{"formula": "Nb1 W4 Zr1", "sg": "F-43m", "xc": "r²SCAN", "interband ε2 (3 eV)": 25, "interband ε2 (5 eV)": 15}
{"formula": "Fe1 Nb1 Pt1 Rh1", "sg": "Pmmm", "xc": "r²SCAN", "resistivity times mean free path along worst axis [×10⁻¹⁶ Ω m²]": 18.2, "spin polarisation of current [%]": -53}
{"formula": "Mg1 S4 Y8", "sg": "I4/m", "xc": "r2SCAN+rVV10", "volume [Å³/atom]": 25.6}
{"formula": "Cd3 Cl8 Cs2", "sg": "C2/m", "xc": "r²SCAN", "r2SCAN gap without the coupling [eV]": 4.32}